First-principles data

Crystal	Theory	Remark	Result
Br on Te's site in free-standing monolayer GaTe	r²SCAN+rVV10	-	stable defect charge q (EF = midgap) 1 e
freestanding 2H-WTe2 monolayer with one Te vacancy	rev-vdW-DF2	-	stable defect charge q (EF = midgap) 0.00 e
Mo adatom on free-standing monolayer phosphorene	HSE06 hybrid DFT	a charge is only barely stable	stable defect charge q (EF = midgap) 0.00 e; upper limit of the stable charge-state range 1 e; most negative stable charge state -1 e
Cl_O defect in a free-standing BiOCl monolayer	HSE06 hybrid DFT	-	stable defect charge q (EF = midgap) 1 e; upper limit of the stable charge-state range 1 e; most negative stable charge state -1 e
Se substituting for S in free-standing monolayer 2H-MoS2	HSE06 hybrid DFT	-	stable defect charge q (EF = midgap) 0.00 e; exclusively stable charge state 0.00 e
W_i within the layer of freestanding monolayer WSe2 (2H phase) under a biaxial tensile strain of 2%	rev-vdW-DF2	-	stable defect charge q (EF = midgap) 0.00 e
N_S in free-standing monolayer 1T-ZrS2	HSE06 hybrid DFT	-	stable defect charge q (EF = midgap) -1 e; upper limit of the stable charge-state range 1 e; most negative stable charge state -1 e
antimony adatom on a single layer of GaS in vacuum, with no substrate	r²SCAN+rVV10	-	stable defect charge q (EF = midgap) 0.00 e